With PBE+D3(BJ), we obtain for trigonal Te (P3121) (remark: doubtful) a mean nearest-neighbor separation of 2.935 Å, a shortest Te nearest-neighbour distance of 2.935 Å and a maximum first-shell bond length around tellurium of 2.935 Å.
With r2SCAN+D3(BJ), we obtain for W2TiMoSe8 (Pmm2) a volume of 20.8 Å³/atom.
With r2SCAN, we obtain for WMoO6 (Imma) a formation energy of -2.19 eV/atom.
Calculations on Ca2H3PO6 (P-62m) with r2SCAN+D3(BJ)-ATM yield a volume of 10.3 Å³/atom.
With PBEsol, we obtain for Sr2InVO6 (Fm-3m) a formation energy of -2.47 eV/atom.
Calculations on Co2PdNiGe4 (Pm) with PBEsol yield a volume of 13.6 Å³/atom.
With PBEsol, we obtain for LaScO3 (P-3m1) a formation energy of -3.42 eV/atom.
Calculations on CsPbClBr2 (P4/mmm) with PBE+D3 yield a hole eff. mass (directional harmonic avg.) of 0.172 m0, an arithmetic mean of the Voigt and Reuss shear moduli of 11.14 GPa, a Young's modulus (Voigt–Reuss–Hill average) of 29.18 GPa, an elastic stiffness c11 of 57.72 GPa and an elastic stiffness c12 of 7.13 GPa.
With PBE, we obtain for FeCoPdNi (Pmmm) (-2% uniaxial strain along [100]) a mean density of states in a window of roughly ±0.2 eV centred on EF of 0.651 states/eV per atom, a spin polarization near the Fermi level of -56.35 % and a maximum atom-resolved spin moment of 2.880 Bohr magnetons.
With PET-OMat-S (machine-learned potential), we obtain for a 2D sheet of GeSe (strained -1.5% along both in-plane axes) an E_strain of 3.152 meV atom⁻¹ and an average in-plane stress (tensile positive) of -0.825 N/m.
With r2SCAN, we obtain for a 2D sheet of LaYGeI2 an effective mass of electrons of 0.30 m0.
Calculations on Mg2TiGeO6 (R3) (+3.6% (0001) biaxial strain) with MACE-MPA-0+D3(BJ) (machine-learned potential) yield a volume of 10.6 Å³/atom.
In the lab, Cu (Fm-3m) shows a shear modulus of 46 GPa (298 K, annealed), a Young's modulus of 120 GPa (fcc), a C11 of 168.3 GPa (fcc) and a C12 of 122.1 GPa (single crystal, 298 K). With revPBE, we obtain for Cu (Fm-3m) a mean density of states in a window of roughly ±0.2 eV centred on EF of 0.298 states/eV per atom, a mean carrier speed at the Fermi energy of 11.19 10⁵ m/s, an arithmetic mean of the Voigt and Reuss shear moduli of 45.44 GPa, a Young's modulus (Voigt–Reuss–Hill average) of 122.1 GPa, an elastic stiffness c11 of 155.2 GPa and an elastic stiffness c12 of 117.5 GPa.
With HSE06@PBE, we obtain for rhombohedral perovskite KNbO3 (P = 2 GPa) a computed direct gap Eg,dir of 4.713 eV.
With MACE-MPA-0 (machine-learned potential), we obtain for ZrSi2Ge3 (I-4m2) a formation energy of 0.18 eV/atom.
With LDA, we obtain for a 2D sheet of MnPTe3 a formation energy of 0.10 eV/atom.